First-principles data

Within r2SCAN+rVV10, Ag2 Cs3 Li1 Te3 [Amm2] (remark: without LO-TO splitting) is found to have a highest-frequency Γ mode without LO–TO splitting of 346 1/cm.
cesium hexafluorohafnate [Fm-3m] was studied in r2SCAN, of the electrons alone, at long wavelengths, where its refractive index n equals 1.434 and its optical birefringence equals 0.000.